Simulation summary

At the r²SCAN ΔSCF level, a Zn atom (neighbours O at 1.90, 1.99, 2.03 and 2.06 Å; nearest metal Zn at 2.68 Å; 2.35 Å from the defect) at interstitial H (charge +1; as a hydroxyl; nearest metals Zn at 2.3 Å, Zn at 2.4 Å, In at 2.5 Å, In at 2.7 Å and Zn at 2.9 Å) in amorphous oxide of In and Zn in the atomic ratio 1:5 (remark: not checked against measurements; a learned potential made the glass; without the cell's charged background, about 0.2 eV higher per unit of positive charge) shows a core-level Zn 2p binding-energy shift (relative to its element's mean in the defect-free film) of 0.29 eV.
At the LAK ΔSCF on r²SCAN geometries level, the metal atom (of those within 4 Å) whose 1s level changes most at an O vacancy (charge +2) in underdense amorphous InGaZnO₄ of density 5.24 g/cm³ (remark: not checked against measurements; a learned potential made the glass; without the cell's charged background, about 0.2 eV higher per unit of positive charge; some sites aren't minima in HSE06; most sites include a lasting rearrangement of the glass) shows a core-level Zn 2p binding-energy shift (relative to its element's mean in the defect-free film, mean over 21 sites where that is Zn) of 0.59 eV, a core-level Zn 2p binding-energy shift (relative to its element's mean in the defect-free film, lowest of 21 sites where that is Zn) of -0.75 eV, a core-level Zn 2p binding-energy shift (relative to its element's mean in the defect-free film, highest of 21 sites where that is Zn) of 1.29 eV and a core-level Zn 2p binding-energy shift (relative to its element's mean in the defect-free film, mean over the 12 sites where it's bonded to 3 O) of 0.77 eV.
At the LAK ΔSCF on r²SCAN geometries level, a Zn atom (neighbours O at 1.93, 1.95, 1.95 and 2.06 Å; nearest metal Ga at 2.88 Å; 2.94 Å from the defect) at interstitial H (charge +1; as a hydroxyl; nearest metals Ga at 2.4 Å, Zn at 2.6 Å, Zn at 2.9 Å, Ga at 3.2 Å and Zn at 3.2 Å) in amorphous oxide of Ga and Zn in the atomic ratio 1:1 (remark: not checked against measurements; a learned potential made the glass; includes a lasting rearrangement of the glass; without the cell's charged background, about 0.2 eV higher per unit of positive charge) shows a core-level Zn 2p binding-energy shift (relative to its element's mean in the defect-free film) of 0.18 eV.
According to r²SCAN ΔSCF, a Zn atom (with a share of the trapped electrons; neighbours O at 1.87, 2.04 and 2.10 Å; nearest metal In at 2.52 Å; 3.88 Å from the defect) at interstitial H (charge -1; as a hydroxyl; nearest metals Zn at 2.3 Å, Zn at 2.6 Å, In at 2.7 Å, In at 2.9 Å and In at 2.9 Å) in amorphous In-Ga-Zn-O (In:Ga:Zn = 5:1:6) (remark: not checked against measurements; a learned potential made the glass; it may ionize in a larger cell; metals trap two of the electrons, and in HSE06 such forms are almost never as stable as charge +1; includes a lasting rearrangement of the glass; without the cell's charged background, about 0.2 eV higher per unit of positive charge) has a core-level Zn 2p binding-energy shift (relative to its element's mean in the defect-free film) of -0.03 eV.